TASK on r2SCAN geometries predicts that β-Ga2O3 (C2/m) with Nb on 1.67% of the Ga sites (6.3×10²⁰ cm⁻³) (periodic array of neutral dopants, site beside 6 O, at the undoped r2SCAN lattice, site symmetry m, no spin-orbit coupling) (remark: not checked against measurements; the band is ill-defined, so it's taken as rigid; dopant states pin the Fermi level, so the carrier count is an estimate) has a Fermi energy measured from the bottom of the conduction band of 0.503 eV.